Simulation summary

* antipolar orthorhombic (Pbca) Hf0.5Zr0.5O2 with Sn on 6.25% of cation sites and uncompensated O vacancies on 3.12% of O sites, stress-free, one quasi-random Hf15Zr15Sn2O62 cell: r²SCAN+rVV10 (remark: not checked against measurements) energy relative to the polar Pca21 phase -11.6 meV per formula unit
* t-ZrO2:Yb (P42/nmc) with 6.25% Yb on the cation sublattice and 1.56% charge-compensating V_O on the O sublattice, stress-free, one quasi-random Zr30Yb2O63 cell: LDA (remark: the same calculation in r2SCAN+rVV10 missed its lab check) energy relative to the polar Pca21 phase -20.1 meV per formula unit
* antipolar orthorhombic (Pbca) HfO2 with Si on 12.5% of the cation sites, with the dopants filling adjacent cation planes in turn, normal to the polar phase's a axis, stress-free, Hf28Si4O64 cell: r²SCAN+rVV10 (remark: not checked against measurements) energy relative to the polar Pca21 phase 47.1 meV per formula unit
* lanthanum-doped HfO2, antipolar orthorhombic phase (Pbca), 18.8% of cation sites doped, 4.69% of oxygen sites vacant as compensation, stress-free, one quasi-random Hf26La6O61 cell: HSE06 on r²SCAN+rVV10 geometries (remark: not checked against measurements; the polar phase is strongly distorted; the antipolar phase is strongly distorted) energy relative to the polar Pca21 phase -22.9 meV per formula unit
* Pbcn Hf0.5Zr0.5O2 with Ge on 3.12% of cation sites and uncompensated O vacancies on 1.56% of O sites, stress-free, one quasi-random Zr16Hf15GeO63 cell: r²SCAN+rVV10 (remark: not checked against measurements) energy relative to the polar Pca21 phase 97.3 meV per formula unit
* dysprosium-doped HfO2, antipolar orthorhombic phase (Pbca), 12.5% of cation sites doped, 3.12% of oxygen sites vacant as compensation, stress-free, one quasi-random Hf28Dy4O62 cell: r2SCAN (remark: not checked against measurements) energy relative to the polar Pca21 phase -2.7 meV per formula unit
* antipolar orthorhombic (Pbca) ZrO2 with La on 3.12% of the cation sites and Nb on 3.12% of the cation sites, stress-free, one quasi-random Zr30LaNbO64 cell: r²SCAN+rVV10 (remark: not checked against measurements) energy relative to the polar Pca21 phase -14.4 meV per formula unit
* tetragonal (P42/nmc) Hf0.5Zr0.5O2 with Sc on 18.8% of the cation sites and compensating vacancies on 4.69% of the O sites, stress-free, one quasi-random Hf13Zr13Sc6O61 cell: HSE06 on r²SCAN+rVV10 geometries (remark: the same calculation in r2SCAN+rVV10 missed its lab check; the polar phase is strongly distorted; a more distorted form of the stress-free polar phase is lower; the tetragonal cell is distorted, and is tetragonal only on average; nearer to cubic than to tetragonal) energy relative to the polar Pca21 phase -29.4 meV per formula unit
* lanthanum–cerium co-doped tetragonal HfO2 (P42/nmc), on 6.25% and 3.12% of cation sites respectively, with 1.56% of O sites vacant as compensation, stress-free, one quasi-random Hf29La2CeO63 cell: r²SCAN+rVV10 (remark: this method missed its lab check; the tetragonal cell is distorted, and is tetragonal only on average) energy relative to the polar Pca21 phase 7.1 meV per formula unit
* tetragonal (P42/nmc) ZrO2 with Al on 12.5% of the cation sites and F on 6.25% of the anion sites, stress-free, one quasi-random Zr28Al4O60F4 cell: HSE06 on r²SCAN+rVV10 geometries (remark: the same calculation in r2SCAN+rVV10 missed its lab check; the polar phase is strongly distorted; a more distorted form of the stress-free polar phase is lower) energy relative to the polar Pca21 phase -23.6 meV per formula unit
* gadolinium- and fluorine-doped tetragonal Hf0.5Zr0.5O2 (space group P42/nmc) with Gd on 6.25% of the cation sites and F on 3.12% of the anion sites, stress-free, one quasi-random Hf15Zr15Gd2O62F2 cell: r²SCAN+rVV10 (remark: this method missed its lab check) energy relative to the polar Pca21 phase 45.1 meV per formula unit
* (Y, Ta)-codoped t-Hf0.5Zr0.5O2 (P42/nmc) with dopants on 6.25% and 6.25% of cation sites, respectively, stress-free, one quasi-random Hf14Zr14Y2Ta2O64 cell: HSE06 on r²SCAN+rVV10 geometries (remark: the same calculation in r2SCAN+rVV10 missed its lab check) energy relative to the polar Pca21 phase 38.1 meV per formula unit
* aluminum–germanium co-doped tetragonal ZrO2 (P42/nmc), on 12.5% and 6.25% of cation sites respectively, with 3.12% of O sites vacant as compensation, stress-free, one quasi-random Zr26Al4Ge2O62 cell: r²SCAN+rVV10 (remark: this method missed its lab check; the polar phase is strongly distorted; the tetragonal cell is distorted, and is tetragonal only on average) energy relative to the polar Pca21 phase -112.5 meV per formula unit
* scandium-doped ZrO2, antipolar orthorhombic phase (Pbca), 6.25% of cation sites doped, 1.56% of oxygen sites vacant as compensation, stress-free, one quasi-random Zr30Sc2O63 cell: LDA (remark: not checked against measurements) energy relative to the polar Pca21 phase -9.6 meV per formula unit
* P21/c-phase HfO2 doped with tin (6.25% of cations) and containing uncompensated oxygen vacancies (3.12% of oxygen sites), stress-free, one quasi-random Hf30Sn2O62 cell: r²SCAN+rVV10 (remark: not checked against measurements) energy relative to the polar Pca21 phase -26.8 meV per formula unit
* antipolar orthorhombic (Pbca) Hf0.5Zr0.5O2 with Si on 3.12% of cation sites and uncompensated O vacancies on 1.56% of O sites, stress-free, one quasi-random Zr16Hf15SiO63 cell: PBEsol (remark: not checked against measurements) energy relative to the polar Pca21 phase 8.0 meV per formula unit
* non-polar orthorhombic (Pbcn) HfO2 with Yb on 6.25% of the cation sites and compensating vacancies on 1.56% of the O sites, stress-free, one quasi-random Hf30Yb2O63 cell: r2SCAN (remark: not checked against measurements) energy relative to the polar Pca21 phase 47.9 meV per formula unit
* boron-doped HfO2, antipolar orthorhombic phase (Pbca), 6.25% of cation sites doped, 1.56% of oxygen sites vacant as compensation, stress-free, one quasi-random Hf30B2O63 cell: LDA (remark: not checked against measurements) energy relative to the polar Pca21 phase -1.5 meV per formula unit
* t-ZrO2:Mg (P42/nmc) with 3.12% Mg on the cation sublattice and 1.56% charge-compensating V_O on the O sublattice, stress-free, one quasi-random Zr31MgO63 cell: PBEsol (remark: the same calculation in r2SCAN+rVV10 missed its lab check) energy relative to the polar Pca21 phase 15.1 meV per formula unit
* t-HfO2:Nd (P42/nmc) with 6.25% Nd on the cation sublattice and 1.56% charge-compensating V_O on the O sublattice, stress-free, one quasi-random Hf30Nd2O63 cell: HSE06 on r²SCAN+rVV10 geometries (remark: the same calculation in r2SCAN+rVV10 missed its lab check; the tetragonal cell is distorted, and is tetragonal only on average) energy relative to the polar Pca21 phase 27.3 meV per formula unit
* antipolar orthorhombic (Pbca) HfO2 with Y on 12.5% of the cation sites and Nb on 12.5% of the cation sites, stress-free, one quasi-random Hf24Y4Nb4O64 cell: PBEsol (remark: not checked against measurements) energy relative to the polar Pca21 phase -12.0 meV per formula unit
* (Gd, Ta)-codoped t-ZrO2 (P42/nmc) with dopants on 12.5% and 12.5% of cation sites, respectively, stress-free, one quasi-random Zr24Gd4Ta4O64 cell: r²SCAN+rVV10 (remark: this method missed its lab check) energy relative to the polar Pca21 phase -20.3 meV per formula unit
* tetragonal (P42/nmc) HfO2 with Ga on 18.8% of the cation sites and compensating vacancies on 4.69% of the O sites, stress-free, one quasi-random Hf26Ga6O61 cell: r2SCAN (remark: the same calculation in r2SCAN+rVV10 missed its lab check; the tetragonal cell is distorted, and is tetragonal only on average) energy relative to the polar Pca21 phase -45.3 meV per formula unit
* antipolar orthorhombic Hf0.5Zr0.5O2 (space group Pbca) in which aluminum and gallium substitute for 6.25% and 6.25% of the cations, respectively, and 3.12% of the oxygen sites are left empty to compensate, stress-free, one quasi-random Hf14Zr14Al2Ga2O62 cell: r2SCAN (remark: not checked against measurements; the polar phase is strongly distorted) energy relative to the polar Pca21 phase 22.5 meV per formula unit